Calculated properties

* perovskite-structured CaTiO₃, (001) epitaxial film at a biaxial misfit strain of -1%, P21/m phase, pseudocubic axes chosen so that a ≤ b: LDA (remark: the same calculation in PBEsol on the r2SCAN+rVV10 structure missed its lab check) optical permittivity along a 6.30, optical permittivity along b 6.30, optical permittivity along c 6.27
* Ba-alloyed SrTiO₃ perovskite with 3 Ba on the Sr sublattice per 4 formula units, lowest arrangement found, (111) film at 0% biaxial strain, space group Pm, pseudocubic axes a ≤ b ≤ c: PBEsol (remark: the same calculation in PBEsol on the r2SCAN+rVV10 structure missed its lab check; for one orientation of the dopants) optical permittivity along a 6.11, optical permittivity along b 6.01, optical permittivity along c 6.01